DFT (r2SCAN) run on Y2BiH3 in C2/m finished: mean Bader atomic volume of yttrium = 15.5 Å3, mean Bader atomic volume of bismuth = 39.2 Å3, mean Bader atomic volume of hydrogen = 8.8 Å3
DFT (r2SCAN) run on SbO2F in C2/c finished: mean Bader atomic volume of antimony = 8.9 Å3, mean Bader atomic volume of oxygen = 14.2 Å3, mean Bader atomic volume of fluorine = 13.0 Å3
r²SCAN+U run on CrTiO4 in P2_1/c finished: mean Bader atomic volume of chromium = 6.8 Å3, mean Bader atomic volume of titanium = 6.7 Å3, mean Bader atomic volume of oxygen = 11.5 Å3
DFT (r2SCAN) run on Sr2Au4Sn3Ge in P-4m2 finished: mean Bader atomic volume of strontium = 20.2 Å3, mean Bader atomic volume of gold = 27.6 Å3, mean Bader atomic volume of tin = 23.7 Å3, mean Bader atomic volume of germanium = 21.6 Å3
DFT (r2SCAN) run on Sc5TiPt6 in Immm finished: mean Bader atomic volume of scandium = 10.2 Å3, mean Bader atomic volume of titanium = 9.2 Å3, mean Bader atomic volume of platinum = 24.9 Å3
DFT (r2SCAN) run on MnPd3Pt12 in P4/mmm finished: mean Bader atomic volume of manganese = 9.4 Å3, mean Bader atomic volume of palladium = 13.5 Å3, mean Bader atomic volume of platinum = 16.0 Å3
DFT (r2SCAN) run on Ti2RuIr in Fm-3m finished: mean Bader atomic volume of titanium = 9.0 Å3, mean Bader atomic volume of ruthenium = 18.5 Å3, mean Bader atomic volume of iridium = 22.0 Å3
r²SCAN+rVV10 run on Ba6Au2I3Br in C2/m finished: mean Bader atomic volume of barium = 31.7 Å3, mean Bader atomic volume of gold = 49.6 Å3, mean Bader atomic volume of iodine = 54.1 Å3, mean Bader atomic volume of bromine = 40.2 Å3
r²SCAN+rVV10 run on BaNi in R-3m finished: mean Bader atomic volume of barium = 42.7 Å3, mean Bader atomic volume of nickel = 20.4 Å3
DFT (r2SCAN) run on BaPdAl9 in P6_3/mmc finished: mean Bader atomic volume of barium = 26.0 Å3, mean Bader atomic volume of palladium = 34.1 Å3, mean Bader atomic volume of aluminum = 16.7 Å3
DFT (r2SCAN) run on Sc4S3 in Cmmm finished: mean Bader atomic volume of scandium = 14.7 Å3, mean Bader atomic volume of sulfur = 25.1 Å3
DFT (r2SCAN) run on TiPd3Pt4 in I4/mmm finished: mean Bader atomic volume of titanium = 8.7 Å3, mean Bader atomic volume of palladium = 14.4 Å3, mean Bader atomic volume of platinum = 17.1 Å3
DFT (r2SCAN) run on Ta5CrMn4 in P4/mmm finished: mean Bader atomic volume of tantalum = 14.8 Å3, mean Bader atomic volume of chromium = 13.1 Å3, mean Bader atomic volume of manganese = 13.8 Å3
DFT (r2SCAN) run on Ca2YAg2 in P4/mbm finished: mean Bader atomic volume of calcium = 16.0 Å3, mean Bader atomic volume of yttrium = 30.6 Å3, mean Bader atomic volume of silver = 38.1 Å3
r²SCAN+rVV10 run on KSb2F7 in P2_1/c finished: mean Bader atomic volume of potassium = 18.4 Å3, mean Bader atomic volume of antimony = 18.2 Å3, mean Bader atomic volume of fluorine = 14.9 Å3
DFT (r2SCAN) run on Zr3NiIrPdAl3 in P-6 finished: mean Bader atomic volume of zirconium = 13.9 Å3, mean Bader atomic volume of nickel = 24.7 Å3, mean Bader atomic volume of iridium = 28.8 Å3, mean Bader atomic volume of palladium = 25.4 Å3, mean Bader atomic volume of aluminum = 10.7 Å3
r²SCAN+rVV10 run on α-Se2Br2 finished: mean Bader atomic volume of selenium = 26.0 Å3, mean Bader atomic volume of bromine = 33.8 Å3
DFT (r2SCAN) run on Hf4AlSnN2 in P-6m2 finished: mean Bader atomic volume of hafnium = 14.4 Å3, mean Bader atomic volume of aluminum = 22.1 Å3, mean Bader atomic volume of tin = 25.3 Å3, mean Bader atomic volume of nitrogen = 11.9 Å3
DFT (r2SCAN) run on LaIrF6 in P-31c finished: mean Bader atomic volume of lanthanum = 19.5 Å3, mean Bader atomic volume of iridium = 14.0 Å3, mean Bader atomic volume of fluorine = 15.4 Å3
DFT (r2SCAN) run on MgNiRh4Ga2 in P4/mmm finished: mean Bader atomic volume of magnesium = 4.8 Å3, mean Bader atomic volume of nickel = 10.3 Å3, mean Bader atomic volume of rhodium = 17.3 Å3, mean Bader atomic volume of gallium = 11.5 Å3
r²SCAN+rVV10 run on Y6BiSe4 in Cmcm finished: mean Bader atomic volume of yttrium = 18.5 Å3, mean Bader atomic volume of bismuth = 44.9 Å3, mean Bader atomic volume of selenium = 31.2 Å3
DFT (r2SCAN) run on Y3ZnC in Pm-3m finished: mean Bader atomic volume of yttrium = 18.4 Å3, mean Bader atomic volume of zinc = 41.5 Å3, mean Bader atomic volume of carbon = 19.9 Å3
r²SCAN+rVV10 run on K(NH3)2I in C2/c finished: mean Bader atomic volume of potassium = 20.4 Å3, mean Bader atomic volume of nitrogen = 18.9 Å3, mean Bader atomic volume of hydrogen = 4.4 Å3, mean Bader atomic volume of iodine = 55.4 Å3
r²SCAN+rVV10 run on rhombohedral AgSbTe2 finished: mean Bader atomic volume of silver = 20.7 Å3, mean Bader atomic volume of antimony = 25.5 Å3, mean Bader atomic volume of tellurium = 32.5 Å3
DFT (r2SCAN) run on Ag3V4O12 in P1 finished: mean Bader atomic volume of silver = 17.7 Å3, mean Bader atomic volume of vanadium = 6.6 Å3, mean Bader atomic volume of oxygen = 13.3 Å3
DFT (r2SCAN) run on HfNbNi6 in P-6m2 finished: mean Bader atomic volume of hafnium = 11.8 Å3, mean Bader atomic volume of niobium = 12.6 Å3, mean Bader atomic volume of nickel = 12.3 Å3
DFT (r2SCAN) run on Ba4PdAu3 in Pmm2 finished: mean Bader atomic volume of barium = 29.9 Å3, mean Bader atomic volume of palladium = 34.1 Å3, mean Bader atomic volume of gold = 36.6 Å3
DFT (r2SCAN) run on Ca2Pd3PtSb4 in P-4m2 finished: mean Bader atomic volume of calcium = 15.2 Å3, mean Bader atomic volume of palladium = 22.8 Å3, mean Bader atomic volume of platinum = 25.2 Å3, mean Bader atomic volume of antimony = 25.6 Å3
DFT (r2SCAN) run on Sr2MnPt4Ga3 in P-4m2 finished: mean Bader atomic volume of strontium = 17.6 Å3, mean Bader atomic volume of manganese = 13.3 Å3, mean Bader atomic volume of platinum = 25.7 Å3, mean Bader atomic volume of gallium = 15.1 Å3
DFT (r2SCAN) run on LaMgZn2 in Fm-3m finished: mean Bader atomic volume of lanthanum = 23.5 Å3, mean Bader atomic volume of magnesium = 8.1 Å3, mean Bader atomic volume of zinc = 28.2 Å3
DFT (r2SCAN) run on Sc5HfIr6 in Immm finished: mean Bader atomic volume of scandium = 9.5 Å3, mean Bader atomic volume of hafnium = 12.0 Å3, mean Bader atomic volume of iridium = 23.6 Å3
r²SCAN+rVV10 run on La5ScSe6 in C2/m finished: mean Bader atomic volume of lanthanum = 23.4 Å3, mean Bader atomic volume of scandium = 12.4 Å3, mean Bader atomic volume of selenium = 31.9 Å3